DFT results

According to DFT-PBEsol, the ScPdP(101̄0) surface (P6̄2m) (22.6 Å thick film) has an E_vac − EF of 3.02 eV.